Calculations on a Zn atom (neighbours O at 1.92, 2.01, 2.14 and 2.25 Å; H at 1.69 Å; nearest metal Zn at 2.80 Å; 1.69 Å from the defect) at an O vacancy holding one H (charge +1; as H on metal; the missing O was bonded to 1 In and 3 Zn; nearest metals Zn at 1.7 Å, Zn at 2.0 Å, Zn at 2.3 Å, In at 2.8 Å and In at 3.1 Å) in a-In-Zn-O (cation ratio In:Zn = 1:2) with HSE06 on r2SCAN geometries (remark: such values missed their lab check; a learned potential made the glass; includes a lasting rearrangement of the glass) yield a C_Q(⁶⁷Zn) of -23.7 MHz and an asymmetry parameter η of the electric field gradient tensor of 0.59.
With LAK on r2SCAN geometries, we obtain for a Zn atom (bonded to 4 O; 3.36 Å from the defect) at an O vacancy (charge 0; the missing O was bonded to 2 In and 1 Zn; nearest metals Zn at 1.2 Å, In at 1.9 Å, In at 2.1 Å, Zn at 3.2 Å and Zn at 3.4 Å) in a-In-Zn-O (cation ratio In:Zn = 1:3) (remark: such values missed their lab check; a learned potential made the glass) a C_Q(⁶⁷Zn) of 24.4 MHz.
With LAK on r2SCAN geometries, we obtain for a Zn atom (bonded to 4 O; 3.50 Å from the defect) at interstitial H (charge -1; as H on metal; nearest metals Zn at 1.6 Å, Zn at 1.7 Å, Zn at 2.0 Å, Zn at 2.7 Å and Zn at 3.4 Å) in a-Ga-Zn-O (cation ratio Ga:Zn = 1:2) (remark: such values missed their lab check; a learned potential made the glass; usually not the lowest form at this charge; the sign means little, as η is near 1) a C_Q(⁶⁷Zn) of -31.6 MHz.
With HSE06 on r2SCAN geometries, we obtain for a Zn atom (bonded to 4 O at 1.95 to 2.01 Å) (the lower in coupling of 2 such) in a-Ga-Zn-O (cation ratio Ga:Zn = 1:1) (defect-free, melt-quenched sample 4) (remark: such values missed their lab check; a learned potential made the glass; the sign means little, as η is near 1) a C_Q(⁶⁷Zn) of -13.5 MHz.
With HSE06 on r2SCAN geometries, we obtain for a Zn atom (bonded to 6 O; 3.70 Å from the defect) at an O vacancy holding one H (charge -1; as H on metal; the missing O was bonded to 1 In and 3 Zn; nearest metals Zn at 2.2 Å, Zn at 2.2 Å, Zn at 2.2 Å, In at 2.3 Å and Zn at 2.7 Å) in a-In-Zn-O (cation ratio In:Zn = 1:1) (remark: such values missed their lab check; a learned potential made the glass; it may ionize in a larger cell; metals trap two of the electrons, and in HSE06 such forms are almost never as stable as charge +1) a C_Q(⁶⁷Zn) of 9.4 MHz.
Calculations on a Zn atom (bonded to 3 O and 1 H; to 4 O without the defect; 1.67 Å from the defect) at an O vacancy with one H 2.3 Å away (charge -1; as H on metal; the missing O was bonded to 1 In and 4 Zn; the metals nearest to the vacant site are Zn at 1.5 Å, Zn at 1.7 Å, Zn at 2.0 Å, Zn at 2.4 Å and In at 2.4 Å) in a-In-Zn-O (cation ratio In:Zn = 1:5) with LAK on r2SCAN geometries (remark: such values missed their lab check; a learned potential made the glass; it may ionize in a larger cell; metals trap two of the electrons, and in HSE06 such forms are almost never as stable as charge +1) yield a C_Q(⁶⁷Zn) of 20.2 MHz.
With LAK on r2SCAN geometries, we obtain for a Zn atom (bonded to 4 O; 3.96 Å from the defect) at an O vacancy holding two H (charge 0; as two H on metals; the missing O was bonded to 3 In; nearest metals In at 2.0 Å, In at 2.3 Å, In at 2.5 Å, Zn at 2.9 Å and In at 3.4 Å) in a-In-Zn-O (cation ratio In:Zn = 5:1) (remark: such values missed their lab check; a learned potential made the glass) a C_Q(⁶⁷Zn) of 21.7 MHz.
With LAK on r2SCAN geometries, we obtain for a Zn atom (bonded to 4 O; 3.05 Å from the defect) at interstitial H (charge -1; as H on metal; nearest metals Zn at 1.7 Å, Zn at 1.7 Å, Zn at 3.1 Å, Zn at 3.1 Å and Zn at 3.3 Å) in amorphous In-Ga-Zn-O (In:Ga:Zn = 1:3:6) (remark: such values missed their lab check; a learned potential made the glass; usually not the lowest form at this charge) a C_Q(⁶⁷Zn) of 19.9 MHz.
With r2SCAN, we obtain for a Zn atom (bonded to 4 O; 3.31 Å from the defect) at an O vacancy (charge 0; the missing O was bonded to 1 In and 2 Zn; nearest metals Zn at 1.6 Å, Zn at 1.6 Å, In at 2.1 Å, Zn at 2.8 Å and In at 3.0 Å) in amorphous In-Ga-Zn oxide (In:Ga:Zn = 1:1:2) (remark: such values missed their lab check; a learned potential made the glass) a C_Q(⁶⁷Zn) of -25.4 MHz and an asymmetry parameter η of the electric field gradient tensor of 0.33.
Calculations on a Zn atom (bonded to 4 O; 2.53 Å from the defect) at interstitial H (charge -1; as a hydroxyl; nearest metals Zn at 2.5 Å, Zn at 2.5 Å, Zn at 3.3 Å, Zn at 3.4 Å and Zn at 3.6 Å) in amorphous Ga-Zn oxide (Ga:Zn = 1:5) with LAK on r2SCAN geometries (remark: such values missed their lab check; a learned potential made the glass; it may ionize in a larger cell; metals trap two of the electrons, and in HSE06 such forms are almost never as stable as charge +1) yield a C_Q(⁶⁷Zn) of -7.1 MHz.
Calculations on a Zn atom (bonded to 5 O; to 4 O without the defect; 2.34 Å from the defect) at interstitial H (charge -1; as a hydroxyl; nearest metals Zn at 2.3 Å, Zn at 2.4 Å, Ga at 2.6 Å, In at 2.6 Å and In at 3.0 Å) in amorphous In-Ga-Zn-O (In:Ga:Zn = 1:3:2) with LAK on r2SCAN geometries (remark: such values missed their lab check; a learned potential made the glass; metals trap two of the electrons, and in HSE06 such forms are almost never as stable as charge +1) yield a C_Q(⁶⁷Zn) of -16.5 MHz.